We ran HSE06+D3(BJ) on Se substituting for S (Se_S) (next to 1 Mo and 2 Re) in ReMo2NbS8 (Pmm2, No. 25) (1 out of 16) (remark: doubtful: the cells may differ in a second way, such as a distortion that only some of them made, so their differences needn't come from the stated change) and found that its substitutional energy is 0.29 eV.
We ran r2SCAN+rVV10 on Au substituting for Ni (site 4 of 4) in RhCoNi4Al6 (Pmm2) (1 in 8) (remark: doubtful: it includes the strain energy of another functional's geometry) and found that its substitutional energy is 1.14 eV.
When Bi substituting for Ag (Bi_Ag) in chalcopyrite silver indium selenide (I-42d, No. 122) (1 out of 8) is calculated with DFT-r2SCAN, the substitutional energy is 2.32 eV.
We ran DFT-PBEsol on Ge substituting for In in PtIn2 (Fm-3m) (1 in 16) and found that its substitutional energy is 0.34 eV.
When Mo substituting for Hf (Mo_Hf) in Nb2HfP (Cmcm, No. 63) (1 out of 6) is calculated with DFT-PBEsol, the substitutional energy is 1.45 eV.
We ran DFT-r2SCAN on H substituting for O (H_O) (site 1 of 3) in Ruddlesden-Popper Fe2Sr3O7 (1 out of 28) and found that its substitutional energy is 1.95 eV.
We ran rev-vdW-DF2 on In substituting for Si (In_Si) (5-fold site) in CuPt4La2Si3 (C222, No. 21) (1 out of 9) (remark: doubtful: it includes the strain energy of another functional's geometry) and found that its substitutional energy is 0.80 eV.
When Sc substituting for Ti (Sc_Ti) in Heusler AlCo2Ti (Fm-3m, No. 225) (1 out of 8) is calculated with DFT-PBEsol, the substitutional energy is 0.39 eV.
When Mo substituting for Ir (Mo_Ir) (site 1 of 2) in Ir3Fe (P4/mmm, No. 123) (1 out of 24) is calculated with DFT-PBEsol, the substitutional energy is -0.32 eV.
We ran optB88-vdW on Cr substituting for Ge (Cr_Ge) in thortveitite-type scandium pyrogermanate (1 out of 6) (remark: doubtful: it includes the strain energy of another functional's geometry) and found that its substitutional energy is -1.29 eV.
We ran DFT-r2SCAN on Ga substituting for Cd (Ga_Cd) (site 1 of 3) in ZnCd6S7 (F222, No. 22) (1 out of 12) and found that its substitutional energy is 1.18 eV.
When Cd substituting for Ag (Cd_Ag) (site 1 of 2) in HgAg2GeTe4 (I-4, No. 82) (1 out of 8) is calculated with DFT-r2SCAN, the substitutional energy is -0.29 eV.
When Cu substituting for Ta (Cu_Ta) in tantalum disulfide (R-3m, No. 166) (1 out of 8) is calculated with r2SCAN+rVV10, the substitutional energy is 3.30 eV.
When Ge substituting for Al (Ge_Al) (site 2 of 5) in Al7AgLa2 (P-4m2, No. 115) (1 out of 28) is calculated with DFT-r2SCAN, the substitutional energy is 0.34 eV.
When Pb substituting for La (Pb_La) in hexagonal lanthanum oxide (P-3m1, No. 164) (1 out of 18) is calculated with DFT-PBEsol, the substitutional energy is 6.86 eV.
When Cd substituting for Al (Cd_Al) (site 3 of 3) in Al4AgAu3Sr2 (C222, No. 21) (1 out of 12) is calculated with DFT-PBEsol, the substitutional energy is 0.47 eV.
When Mg substituting for Ta (Mg_Ta) in L12 Rh3Ta (Pm-3m, No. 221) (1 out of 8) is calculated with DFT-HSE06, the substitutional energy is 1.57 eV.
When Cu substituting for Si (Cu_Si) in andalusite (Al2SiO5) (1 out of 4) is calculated with DFT-r2SCAN, the substitutional energy is 10.12 eV.
We ran DFT (LDA) on Mg substituting for In (Mg_In) in Al3InAu2 (P-4m2, No. 115) (1 out of 4) (remark: doubtful: it includes the strain energy of another functional's geometry) and found that its substitutional energy is -0.49 eV.
When Zn substituting for Mn in MnFeAs (F-43m) (1 in 8) is calculated with DFT-r2SCAN (remark: doubtful), the substitutional energy is 0.30 eV.
When Ag substituting for Zn (Ag_Zn) (site 2 of 3) in zinc silicate-V (1 out of 8) is calculated with BEEF-vdW (remark: doubtful: it includes the strain energy of another functional's geometry), the substitutional energy is 3.58 eV.
We ran rev-vdW-DF2 on Cd substituting for In (Cd_In) in chalcopyrite silver indium telluride (1 out of 8) (remark: doubtful: it includes the strain energy of another functional's geometry) and found that its substitutional energy is 0.26 eV.
When As substituting for P in TaRhP (Pnma) (1 in 8) is calculated with OFR2 (remark: doubtful: it includes the strain energy of another functional's geometry), the substitutional energy is 0.93 eV.
When Al substituting for Ga (Al_Ga) in GaY3O (Cmcm, No. 63) (1 out of 6) is calculated with PET-OMAD-S (machine-learned potential), the substitutional energy is 0.61 eV.
We ran DFT-r2SCAN on S substituting for Te (S_Te) in wurtzite cadmium telluride (P63mc, No. 186) (1 out of 18) and found that its substitutional energy is -0.30 eV.
When Mo substituting for Sn (Mo_Sn) in SnIr (P-3m1, No. 164) (1 out of 18) is calculated with DFT-r2SCAN, the substitutional energy is 1.30 eV.
We ran r2SCAN+D3(BJ)-ATM on As substituting for S (As_S) in GaCu2AgS4 (I-42m, No. 121) (1 out of 16) (remark: doubtful: it includes the strain energy of another functional's geometry) and found that its substitutional energy is 1.30 eV.
We ran DFT-r2SCAN on Bi substituting for Sb (Bi_Sb) in rock salt neptunium antimonide (1 out of 16) (remark: doubtful: it includes the strain energy of another functional's geometry) and found that its substitutional energy is -2.56 eV.
When F substituting for O (F_O) in AlZn2AgO4 (I-42m, No. 121) (1 out of 20) is calculated with DFT-PBEsol, the substitutional energy is -0.26 eV.
We ran PET-OMat-S (machine-learned potential) on Cu substituting for Ga (Cu_Ga) in Ga2S2Te (I41md, No. 109) (1 out of 16) and found that its substitutional energy is 2.00 eV.
We ran DFT-HSE06 on Pb substituting for Ta (site 2 of 3) in Ta3Nb3W2C4 (P3m1) (1 in 12) and found that its substitutional energy is 4.63 eV.
We ran OFR2 on Au substituting for Pd (Au_Pd) in PdRhYCa (F-43m, No. 216) (1 out of 8) (remark: doubtful: it includes the strain energy of another functional's geometry) and found that its substitutional energy is -0.16 eV.